1. Hg3Zn3S2Se4 in No. 156, neutral antisite Hg on the Zn sublattice (Hg_Zn) (site 3 of 3), 48 atoms per supercell, pure elements as reference: mBEEF (remark: doubtful: it includes the strain energy of another functional's geometry) E_f 1.22 eV
2. Nb3VRu4 in No. 123, neutral Nb vacancy (Vac_Nb) (14-fold site), 32 atoms per supercell, pure elements as reference: DFT (LDA) (remark: doubtful: it includes the strain energy of another functional's geometry) E_f 2.70 eV
3. Y3AsS2 in No. 71, neutral S vacancy (V_S), 30 atoms per supercell, pure elements as reference: DFT-PBEsol E_f 4.37 eV
4. Al3As2Sb in No. 6, neutral As vacancy (V_As) (site 3 of 4), 48 atoms per supercell, pure elements as reference: r2SCAN+D4 (remark: doubtful: it includes the strain energy of another functional's geometry) E_f 4.57 eV
5. Sc6InGa in P4/mmm, neutral Ga vacancy, 32-atom cell, from the pure elements: rMS-RPBEl (remark: doubtful: it includes the strain energy of another functional's geometry) E_f 3.64 eV
6. CaLa2Zn3 in No. 123, neutral Ca vacancy (V_Ca), 24 atoms per supercell, pure elements as reference: hybrid DFT (HSE06) (remark: doubtful: it includes the strain energy of another functional's geometry) E_f 1.90 eV
7. KH3Cu2P2O8F2 in No. 12, neutral O vacancy (V_O) (site 2 of 3), 36 atoms per supercell, pure elements as reference: r2SCAN+D3(BJ) E_f 4.31 eV
8. Cs2RuCl2Br4 in No. 139, neutral Ru vacancy (V_Ru), 36 atoms per supercell, pure elements as reference: DFT-PBEsol E_f 4.12 eV
9. Pd2AuBi4 in No. 166, neutral Pd vacancy (V_Pd), 28 atoms per supercell, pure elements as reference: r2SCAN+D3(BJ) E_f 1.05 eV
10. NbVAl6 in No. 123, neutral Al vacancy (Vac_Al) (next to 8 Al, 2 Nb and 2 V), 32 atoms per supercell, pure elements as reference: DFT (r2SCAN) E_f 2.87 eV
11. Ru5Pt7 in No. 8, neutral Pt vacancy (V_Pt) (site 4 of 7), Pt-rich limit, 36-atom supercell: r2SCAN+SOC (remark: doubtful: it includes the strain energy of another functional's geometry) E_f 1.59 eV
12. WMoS3Se in No. 8, neutral antisite Se on the S sublattice (Se_S) (site 2 of 3), 36 atoms per supercell, pure elements as reference: rVV10 E_f 0.65 eV
13. Y8PTe4Se3 in No. 166, neutral antisite Te on the Y sublattice (Te_Y) (next to 3 Se and 3 Te), 32 atoms per supercell, pure elements as reference: DFT-PBEsol (remark: doubtful) E_f 2.84 eV
14. ordered AlP0.875As0.125 in No. 38, neutral P vacancy (V_P) (site 2 of 5), 32 atoms per supercell, pure elements as reference: MACE-MPA-0+D3(BJ) (machine-learned potential) E_f 3.55 eV
15. MnCr2Se4 in No. 227, neutral antisite Cr on the Mn sublattice (Cr_Mn), 28 atoms per supercell, pure elements as reference: DFT (r2SCAN) E_f 0.83 eV
16. Sc3MnAl3Si2 in No. 157, neutral antisite Si on the Al sublattice (Si_Al), 27 atoms per supercell, pure elements as reference: PET-OMat-S (machine-learned potential) (remark: not the ground state) E_f -0.09 eV
17. Mg3Y3CuGe2 in P-62m, neutral Y vacancy, 27-atom cell, from the pure elements: r2SCAN+D3(BJ)-ATM E_f 3.26 eV
18. YRhPdIn in No. 216, neutral antisite In on the Rh sublattice (In_Rh), 32 atoms per supercell, pure elements as reference: PET-MAD-S 1.6 (machine-learned potential) E_f 1.04 eV
19. LaRh2Zn3 in No. 191, neutral Rh vacancy (V_Rh), 36 atoms per supercell, pure elements as reference: hybrid DFT (HSE06) (remark: doubtful: it includes the strain energy of another functional's geometry) E_f 1.66 eV
20. Zr3Ir2RhAl3 in No. 157, neutral antisite Al on the Ir sublattice (Al_Ir), 27 atoms per supercell, pure elements as reference: PET-OMAD-S (machine-learned potential) E_f 1.28 eV
21. V6RuPd in No. 200, neutral antisite Ru on the vanadium sublattice (Ru_V), 32 atoms per supercell, pure elements as reference: hybrid DFT (HSE06) (remark: doubtful: it includes the strain energy of another functional's geometry) E_f 0.06 eV
22. InGaPSb in No. 24, neutral antisite P on the Ga sublattice (P_Ga), 32 atoms per supercell, pure elements as reference: r2SCAN+D3(BJ)+SOC (remark: doubtful: it includes the strain energy of another functional's geometry) E_f 2.34 eV
23. Pd6AuSn12 in No. 148, neutral Pd vacancy (V_Pd), 38 atoms per supercell, pure elements as reference: MS-PBEl (remark: doubtful: it includes the strain energy of another functional's geometry) E_f 1.70 eV
24. In4Al4As5Sb3 in No. 8, neutral antisite Al on the As sublattice (Al_As) (site 3 of 5), 32 atoms per supercell, pure elements as reference: r2SCAN+D4+SOC (remark: doubtful: it includes the strain energy of another functional's geometry) E_f 2.08 eV
25. Ba2V2O5 in No. 123, neutral vanadium vacancy (Vac_V), 36 atoms per supercell, pure elements as reference: hybrid DFT (HSE06) (remark: doubtful: it includes the strain energy of another functional's geometry) E_f -6.16 eV
26. Pt12Pd3Ga in No. 123, neutral Pt vacancy (V_Pt) (site 4 of 5), 32 atoms per supercell, pure elements as reference: PET-MAD-S 1.6 (machine-learned potential) E_f 0.81 eV
27. Ti12AgZn3 in No. 123, neutral Ti vacancy (V_Ti) (site 4 of 5), 32 atoms per supercell, pure elements as reference: PET-OMat-S (machine-learned potential) E_f 1.83 eV
28. LaPt2AlSi in No. 129, neutral antisite Al on the Pt sublattice (Al_Pt) (5-fold site), 40 atoms per supercell, pure elements as reference: PET-OMat-S (machine-learned potential) E_f 1.86 eV
29. Al7P2As3Sb2 in No. 160, neutral antisite P on the Sb sublattice (P_Sb) (site 2 of 2), 56 atoms per supercell, pure elements as reference: rMS-RPBEl (remark: doubtful: it includes the strain energy of another functional's geometry) E_f -1.38 eV
30. Mn5Fe7Pd2Ni2 in No. 6, neutral Ni vacancy (V_Ni) (next to 8 Fe and 4 Mn), 32 atoms per supercell, pure elements as reference: DFT (r2SCAN) (remark: doubtful: it includes the strain energy of another functional's geometry) E_f 1.84 eV
31. ordered CdSe0.25Te0.75 in No. 6, neutral antisite Cd on the Te sublattice (Cd_Te) (site 4 of 6), 32 atoms per supercell, pure elements as reference: DFT (r2SCAN) E_f 2.95 eV
32. MoFeRh14 in No. 123, neutral antisite Fe on the Rh sublattice (Fe_Rh) (site 4 of 5), 32 atoms per supercell, pure elements as reference: PET-OMat-S (machine-learned potential) E_f 0.18 eV